DFT results

Formula, Symmetry, System, Functional, Remark, Result
NTiV, P2_1/c, -, PBEsol+DMFT, -, calculated electronic band gap 0.00 eV
InPtRhSc, I-4m2, "(100) face, 12.8 Å film", HSE12s, -, calculated electronic band gap 0.00 eV
filled skutterudite Ge12Pt4Sr, -, -, BEEF-vdW, -, D(E) averaged from about 0.4 eV below to about 0.4 eV above EF 0.507 states/eV per atom
Al3Ge2Sc3Zn, P-62m, "(10-10) face, 17.6 Å film", hybrid DFT (HSE06), -, D(E) averaged from about 0.2 eV below to about 0.2 eV above EF 0.300 states/eV per atom
Cr2Pt8V, Immm, "(001) face, 5.8 Å film", DFT-PBEsol, -, electron work function 5.08 eV
Sc3P, Pnma, "Hf substituting for Sc (3-fold site), 1 in 24", r²SCAN-L, doubtful: it includes the strain energy of another functional's geometry, ΔE_sub 0.27 eV
Nb2Rh3Zn, P4/mmm, -, DFT-PBEsol, -, bulk elastic modulus 225 GPa
Rb2Ag4S3, C2/m, "Sb substituting for S (site 3 of 3), 1 in 12", AM05, doubtful: it includes the strain energy of another functional's geometry, ΔE_sub 1.91 eV
Al7P6Sb, R3, "neutral P interstitial, 56-atom cell", optB86b-vdW, -, calculated largest eigenvalue gap in the neighborhood of the Fermi level 0.530 eV; calculated E_LUMO − E_HOMO 0.000 eV
Hf2Se10TiZr2, Cm, "isolated sheet, 1 layer", HSE06+D3, -, cleavage energy Ecl 0.25 J m⁻²
CoNi2Sb, P4/mmm, "neutral V_Sb, 32-atom cell", r²SCAN+rVV10, -, D(E) averaged from about 0.4 eV below to about 0.4 eV above EF 0.678 states/eV per atom; spin polarization around the Fermi energy -26.19 %; total magnetization of the cell 16.66 μ_B; maximum spin magnetic moment on a single atom 1.746 μ_B
Ge4SSe3, Cmc21, -, DFT (LDA), doubtful: it includes the strain energy of another functional's geometry, E_f -0.24 eV/atom
Os2Th, Fd-3m, -, hybrid DFT (HSE06), -, D(E) averaged from about 0.4 eV below to about 0.4 eV above EF 0.672 states/eV per atom
Sc5Te2, Cmcm, "neutral Te_i, 28-atom cell", hybrid DFT (HSE06), -, D(E) averaged from about 0.4 eV below to about 0.4 eV above EF 0.647 states/eV per atom
CaMg11Pd, C2/m, "neutral V_Mg (next to 1 Ca, 12 Mg and 1 Pd), 52-atom cell, from the pure elements", hybrid DFT (HSE06), doubtful: it includes the strain energy of another functional's geometry, defect formation enthalpy ΔHf 0.85 eV
FeHf2Mn3, -, "film with its surfaces parallel to the (10-10) planes, about 12 Å thick (on the ordered crystal's own axes)", DFT (r2SCAN), doubtful, calculated electronic band gap 0.00 eV
Mo2S7Sn2Te, Cm, "Nb_Mo, 1 in 6", DFT (r2SCAN), -, ΔE_sub -1.14 eV
AgCu3In, P-1, "neutral In_Cu (site 4 of 4), 30-atom cell", SG4, -, D(E) averaged from about 0.4 eV below to about 0.4 eV above EF 0.302 states/eV per atom
CoHfSi, Pnma, "Pd_Co, 1 in 8", r²SCAN+rVV10, -, ΔE_sub -0.17 eV
AgAu2In2Sn, P-4m2, -, HISS, doubtful, D(E) averaged from about 0.4 eV below to about 0.4 eV above EF 0.344 states/eV per atom
La8Ru3Pt2, P-1, "neutral Ru vacancy (6-fold site), 26-atom cell", DFT-PBEsol, -, D(E) averaged from about 0.4 eV below to about 0.4 eV above EF 0.818 states/eV per atom
As3Ni4PYb2, Amm2, -, DFT (r2SCAN), -, E_f -0.85 eV/atom
Cs2O13V5, I4mm, -, hybrid DFT (HSE06), doubtful, calculated largest eigenvalue gap in the neighborhood of the Fermi level 2.212 eV
FeNi4Pd3, I4/mmm, -, DFT-PBEsol, -, calculated electronic band gap 0.00 eV